Computed values

crystal, space group, case, theory, remark, formation energy [eV/atom]
orthorhombic SnAlAgSe4, Imma, -, DFT (r2SCAN), -, -0.57
monoclinic Rh2Co3SrP2, Cm, -, PET-OMat-S (machine-learned potential), -, -0.52
hexagonal GaPdBa, P63/mmc, -, DFT (PBEsol), -, -0.57
Ti3InAl2, P4/mmm, -, DFT (r2SCAN), -, -0.39
rhombohedral CuAg3, R-3m, -, r2SCAN+SOC, doubtful: it includes the strain energy of another functional's geometry, 0.08
hexagonal IrScY, P-62m, -, r2SCAN+SOC, -, -0.83
hexagonal Ru3Nb3GeSi2, P-62m, -, LAK, doubtful: it includes the strain energy of another functional's geometry, -0.59
orthorhombic Mo9TiHf2, Immm, -, r2SCAN+SOC, -, -0.08
rhombohedral Pt2Ti2GeSi, R3m, -, hybrid DFT (HSE06), -, -1.08
BeZnS2, Pmc21, -, PET-OMAD-S (machine-learned potential), -, -0.95
Pt2Pd6AsP, Cm, -, hybrid DFT (HSE06), doubtful: it includes the strain energy of another functional's geometry, -0.48
orthorhombic Pt2Ca2Ge, Fdd2, -, optB88-vdW, doubtful: it includes the strain energy of another functional's geometry, -0.95
orthorhombic Ir3B2, Fdd2, -, DFT (PBEsol), -, -0.17
monoclinic Br2ICl, C2/m, -, PBEsol+D3(BJ), doubtful: it includes the strain energy of another functional's geometry, -0.46
monoclinic Zn4SeTe2S, Cm, -, BEEF-vdW, -, -0.59
monoclinic VMoSe4, Pm, "sheet, layer count 1", DFT (r2SCAN), doubtful: it includes the strain energy of another functional's geometry, -0.73
monoclinic Al2Ni3Co2, C2/m, -, DFT (r2SCAN), doubtful: it includes the strain energy of another functional's geometry, -0.33
tetragonal PtRh2Fe, I-4m2, -, DFT-LDA, doubtful: it includes the strain energy of another functional's geometry, -0.02
monoclinic Ga3Al5Sb4As4, Cm, -, SCAN, doubtful: it includes the strain energy of another functional's geometry, -0.15
monoclinic Ni9Nb4Ti2, Cm, -, MACE-MPA-0 (machine-learned potential), -, -0.20
Hf2Te3Se5, Pm, -, DFT (PBEsol), -, -0.68
trigonal Ru2CaO6, P-31m, -, SevenNet-0 (machine-learned potential), -, -1.44
YVGe, P4/nmm, -, DFT (r2SCAN), -, -0.67
orthorhombic GaPbBO4, Pnma, -, hybrid DFT (HSE06), doubtful: it includes the strain energy of another functional's geometry, -1.99